DFT results

AgAsS2 [C2/c] | DFT (r2SCAN) | first-neighbor distance r(As–S): 2.26 Å | first-neighbor distance r(Ag–S): 2.67 Å
CrPaSi2O8 [I-4m2] | r2SCAN+U | conduction-band effective mass parallel to the ab plane: 5.3 m_e